Computed values

bare Ru(0001), reaction Hf(NMe2)4 → C8H23HfN4* + H* (by C-H scission; Hf(NMe2)4 = tetrakis(dimethylamido)hafnium) at a full inhibitor layer of butanethiol (bound by BuSH → C4H9S* + ½ H2; 5.7 per nm²), less one molecule per cell,, 1.57 nm² cell
functional: rev-vdW-DF2//r2SCAN+rVV10
remark: not checked against measurements; a product has no bond to the surface, and might desorb
ΔE_r for forming the adsorbed products from the non-interacting reactants: 0.76 eV

H–Si(110) (every top-layer Si singly H-terminated), reaction Si-H* + SiHCl3 → Si-SiHCl2* + HCl, 1.25 nm² of surface per supercell
functional: r2SCAN+rVV10
remark: not checked against measurements
ΔE_r for forming the adsorbed products from the non-interacting reactants: 0.59 eV
E(separated products) − E(separated reactants): 0.82 eV
ΔE_r for non-interacting reactants going to non-interacting products, with the surface annealed: 0.70 eV
E_des of the gaseous product: 0.23 eV

elementary step chain-C6* → 2 CCC* over Rh(211), chain-C6: a chain of bare carbon atoms
functional: r2SCAN+rVV10//rev-vdW-DF2
remark: not checked against measurements; the slab's lower magnetic state isn't used
ΔE_rxn (species adsorbed separately): -0.15 eV

MoOCl₃_ads + AlH₃_ads → AlH₃Cl_ads + MoOCl₂_ads over Mo(110)
functional: rev-vdW-DF2
remark: this method puts whole depositions too far uphill; a bond is so stretched that an adsorbate may be little more than its pieces
ΔE_rxn (species adsorbed separately): 0.14 eV

a-HfO₂ with a surface OH coverage of 6.7 per nm², reaction O-[C6H11]* + Hf(NMe2)4 → O-Hf(NMe2)3* + [C6H11]NMe2 (Hf(NMe2)4 = tetrakis(dimethylamido)hafnium) at a full inhibitor layer of 3-hexyne (bound by hexyne + H* → C6H11*; 2.5 per nm²), less one molecule per cell,, 1.19 nm² of surface per supercell
functional: optB88-vdW//r2SCAN+rVV10
remark: not checked against measurements; one patch of a glass that a learned potential made; the separated products may be too high
E(separated products) − E(separated reactants): -1.09 eV

the reaction CH2CH* → CH2* + CH* on N/Ti-terminated TiN(100)
functional: rev-vdW-DF2
remark: not checked against measurements
ΔE_rxn (species adsorbed separately): 1.62 eV

reaction Si(CH3)2(OCH(CH2N(CH3)2)(CH3))* → Si(CH3)(OCH(CH2N(CH3)2)(CH3))* + CH3* on Cu(111)
functional: optB88-vdW//rev-vdW-DF2
remark: not checked against measurements
ΔE_rxn (species adsorbed separately): 0.85 eV

tetragonal SrTiO₃(001) (clean, SrO-terminated), etch step *Sr + *OH + HBr(g) → *Sr-Br + H2O(g) (HBr turning OH into H2O, with its Br going to Sr; once the site has reacted with 1 HBr), periodic surface cell, 1.21 nm² in area
functional: ωB97M-V//r2SCAN+rVV10
remark: not checked against measurements
energy of reaction between the separated reactants and the separated products: -1.10 eV

Sc₂O₃ (amorphous), reaction Sc-O + H2O → Sc-OH + H-O of one molecule with one Sc-O bond, 3 typical bonds, averaged
functional: r2SCAN+rVV10
remark: this method missed its lab check on reaction energies; a learned potential made the glass; the search is unsure in glasses with a metal; many such bonds gave no path; at some sites the attacked bond doesn't fully break
reaction energy relative to the gas-phase molecule and the pristine glass (negative = exothermic): 1.08 eV

H/GaN(0001), with the reaction site excluded from the H coverage, reaction OH* + H* → O* + H2(g) (elimination from an adsorbed fragment; the group's H leaves with the other site's H) at two neighbouring top atoms (Ga-OH and Ga-H), fractional H surface coverage 0.75, slab supercell with 1.05 nm² surface area per side
functional: RPBE//r2SCAN+rVV10
remark: not checked against measurements; the surface rearranged as it relaxed
reaction energy ΔE_r to the isolated products: 0.96 eV
ΔE_r to the adsorbed product state, prior to desorption: 1.03 eV
desorption energy of the gas-phase product: -0.07 eV

the reaction Ir(CH2CHCH2)3* + H* → Ir(CH2CHCH2)2* + CH3CHCH2* on Ir(111)
functional: RPBE//rev-vdW-DF2
remark: this method puts whole depositions too far uphill
ΔE_rxn (species adsorbed separately): -2.02 eV

bare W(110), reaction Mo(CO)6 → Mo(CO)5* + CO* at a full inhibitor layer of methanethiol (bound by MeSH → CH3S* + ½ H2; 8.1 per nm²), 1.48 nm² cell
functional: r2SCAN+rVV10
remark: not checked against measurements; other bonds change too; the inhibitors move aside, over an unknown barrier
ΔE_r for forming the adsorbed products from the non-interacting reactants: 1.36 eV